CrCl2 in Pnnm by r2SCAN+rVV10 => density 3.07 g/cm³, energy above competing phases -32 meV/atom, cohesive energy 3.57 eV/atom [experiment: density = 2.93 g/cm³, cohesive energy = 3.58 eV per atom (heats of formation)]